Calculated properties

Q: What does r2SCAN+rVV10 give for Ra2ZrSe4 in I4/mmm?
A: The volumetric mass density is 6.29 g cm⁻³, the energy above the lowest-energy combination of other phases is -9 meV/atom and the crystal binding energy relative to isolated atoms is 4.90 eV per atom.

Q: What does r²SCAN give for LiAl2 in I4/mmm?
A: The volumetric mass density is 2.04 g cm⁻³, the energy above the lowest-energy combination of other phases is 46 meV/atom, the crystal binding energy relative to isolated atoms is 3.00 eV per atom and the DOS at the Fermi level is 0.29 per eV per atom.

Task: estimate the r²SCAN result for RuIrSb2 in P2_1/m.
Answer: volumetric mass density 11.91 g cm⁻³, energy above the lowest-energy combination of other phases 96 meV/atom, crystal binding energy relative to isolated atoms 4.86 eV per atom and DOS at the Fermi level 0.20 per eV per atom

Task: estimate the r²SCAN result for phosphorus oxynitride in Pmmn.
Answer: volumetric mass density 3.10 g cm⁻³, energy above the lowest-energy combination of other phases 332 meV/atom and crystal binding energy relative to isolated atoms 4.62 eV per atom

Task: estimate the rev-vdW-DF2 result for distrontium cuprate in Immm.
Answer: volumetric mass density 5.47 g cm⁻³, energy above the lowest-energy combination of other phases -31 meV/atom and DOS at the Fermi level 0.12 per eV per atom

Task: estimate the r²SCAN result for cesium hafnium iodide in P-3m1.
Answer: volumetric mass density 4.87 g cm⁻³, energy above the lowest-energy combination of other phases 22 meV/atom and crystal binding energy relative to isolated atoms 3.14 eV per atom

Q: What does r²SCAN give for Fe2P-type Pt2Ge?
A: The volumetric mass density is 16.55 g cm⁻³, the energy above the lowest-energy combination of other phases is 68 meV/atom, the crystal binding energy relative to isolated atoms is 5.44 eV per atom and the DOS at the Fermi level is 0.19 per eV per atom.

Q: What does r2SCAN+rVV10 give for La3Au3Sb4 in I-43d?
A: The volumetric mass density is 9.47 g cm⁻³, the energy above the lowest-energy combination of other phases is -71 meV/atom and the crystal binding energy relative to isolated atoms is 4.62 eV per atom.

Task: estimate the r²SCAN result for CaZnAl2 in Cmcm.
Answer: volumetric mass density 3.37 g cm⁻³, energy above the lowest-energy combination of other phases 80 meV/atom, crystal binding energy relative to isolated atoms 2.95 eV per atom and DOS at the Fermi level 0.34 per eV per atom

Task: estimate the r²SCAN result for BaAu4Cd2 in I4/mcm.
Answer: volumetric mass density 11.78 g cm⁻³, energy above the lowest-energy combination of other phases 46 meV/atom, crystal binding energy relative to isolated atoms 3.00 eV per atom and DOS at the Fermi level 0.40 per eV per atom

Q: What does r2SCAN+rVV10 give for LiBiS2 in P4/nmm?
A: The volumetric mass density is 5.12 g cm⁻³, the energy above the lowest-energy combination of other phases is 79 meV/atom and the crystal binding energy relative to isolated atoms is 3.37 eV per atom.

Q: What does r2SCAN+rVV10 give for CsRbMoSe4 in Pnma?
A: The volumetric mass density is 4.39 g cm⁻³, the energy above the lowest-energy combination of other phases is -5 meV/atom and the crystal binding energy relative to isolated atoms is 3.65 eV per atom.

Q: What does r²SCAN give for Li2Pt3 in R-3m?
A: The volumetric mass density is 14.16 g cm⁻³, the energy above the lowest-energy combination of other phases is 76 meV/atom, the crystal binding energy relative to isolated atoms is 4.54 eV per atom and the DOS at the Fermi level is 0.32 per eV per atom.

Task: estimate the r2SCAN+rVV10 result for K2MoO2S2 in C2/c.
Answer: volumetric mass density 2.86 g cm⁻³, energy above the lowest-energy combination of other phases -5 meV/atom and crystal binding energy relative to isolated atoms 4.53 eV per atom

Q: What does GGA-PBEsol give for potassium peroxydicarbonate in C2/c?
A: The volumetric mass density is 2.11 g cm⁻³.

Q: What does r²SCAN give for α-sodium aluminate in R-3m?
A: The volumetric mass density is 3.63 g cm⁻³, the energy above the lowest-energy combination of other phases is 28 meV/atom and the crystal binding energy relative to isolated atoms is 5.37 eV per atom.
Measurements on it find a density of 3.61 g/cm³ (α-NaFeO2 type, high-pressure form, synthesised at 110 kbar and 900 C).

Task: estimate the GGA-PBEsol result for sodium hexafluoroantimonate in P312.
Answer: volumetric mass density 3.50 g cm⁻³

Q: What does r2SCAN+rVV10 give for Rb6OTe2 in P-31m?
A: The volumetric mass density is 3.39 g cm⁻³, the energy above the lowest-energy combination of other phases is 208 meV/atom and the crystal binding energy relative to isolated atoms is 2.43 eV per atom.

Task: estimate the r²SCAN result for SrCd2Sb2 in P-3m1.
Answer: volumetric mass density 6.00 g cm⁻³, energy above the lowest-energy combination of other phases -66 meV/atom and crystal binding energy relative to isolated atoms 2.46 eV per atom

Q: What does r²SCAN give for YGa in Cmcm?
A: The volumetric mass density is 5.51 g cm⁻³, the energy above the lowest-energy combination of other phases is -34 meV/atom, the crystal binding energy relative to isolated atoms is 4.24 eV per atom and the DOS at the Fermi level is 0.53 per eV per atom.

Task: estimate the r²SCAN result for cesium cyanate in Ima2.
Answer: volumetric mass density 3.40 g cm⁻³, energy above the lowest-energy combination of other phases -21 meV/atom and crystal binding energy relative to isolated atoms 5.07 eV per atom

Q: What does r²SCAN give for BaAuH in Cmcm?
A: The volumetric mass density is 7.87 g cm⁻³, the crystal binding energy relative to isolated atoms is 3.27 eV per atom and the DOS at the Fermi level is 0.066 per eV per atom.

Q: What does r²SCAN give for NiHfTe2 in P3m1?
A: The volumetric mass density is 7.67 g cm⁻³, the energy above the lowest-energy combination of other phases is -80 meV/atom and the crystal binding energy relative to isolated atoms is 4.71 eV per atom.

Q: What does r2SCAN+rVV10 give for K2SnBi2 in Ibam?
A: The volumetric mass density is 4.94 g cm⁻³, the energy above the lowest-energy combination of other phases is 41 meV/atom and the crystal binding energy relative to isolated atoms is 2.44 eV per atom.

Q: What does r²SCAN give for RbCaRhH6 in R3m?
A: The volumetric mass density is 2.94 g cm⁻³, the energy above the lowest-energy combination of other phases is 20 meV/atom and the crystal binding energy relative to isolated atoms is 2.97 eV per atom.

Task: estimate the r2SCAN+rVV10 result for MgGa2Te4 in I-42m.
Answer: volumetric mass density 5.05 g cm⁻³, energy above the lowest-energy combination of other phases 19 meV/atom and crystal binding energy relative to isolated atoms 3.11 eV per atom

Q: What does LDA give for lead hafnate in Amm2?
A: The volumetric mass density is 10.43 g cm⁻³.

Q: What does r²SCAN give for TlAu(SeO4)2 in C2/m?
A: The volumetric mass density is 6.09 g cm⁻³, the energy above the lowest-energy combination of other phases is 21 meV/atom and the crystal binding energy relative to isolated atoms is 3.36 eV per atom.

Task: estimate the r2SCAN+rVV10 result for InBF4 in Cmcm.
Answer: volumetric mass density 3.72 g cm⁻³, energy above the lowest-energy combination of other phases 8 meV/atom and crystal binding energy relative to isolated atoms 4.81 eV per atom

Q: What does GGA-PBEsol give for MgNiN in P-6m2?
A: The volumetric mass density is 3.96 g cm⁻³ and the DOS at the Fermi level is 0.49 per eV per atom.

Task: estimate the r²SCAN result for CdHfF6 in R-3.
Answer: volumetric mass density 4.91 g cm⁻³

Task: estimate the r2SCAN+D4 result for LiI·H2O in Pmma.
Answer: volumetric mass density 3.30 g cm⁻³ and energy above the lowest-energy combination of other phases -3 meV/atom
As measured, LiI(H2O) (phase not stated) has a density of 3.13 g/cm³.